When Ni5Cu3In4 [P3m1] is calculated with PET-OMat-S (machine-learned potential), the elastic modulus C11 is 194.8 GPa, the elastic modulus C12 is 111.6 GPa, the elastic modulus C13 is 80.64 GPa, the elastic modulus C33 is 204.2 GPa and the elastic modulus C44 is 14.43 GPa.
When LiCuSe [P63/mmc] is calculated with SevenNet-l3i5 (machine-learned potential), the elastic modulus C11 is 112.7 GPa, the elastic modulus C12 is 112.3 GPa, the elastic modulus C13 is 18.08 GPa, the elastic modulus C33 is 39.33 GPa and the elastic modulus C44 is 6.08 GPa.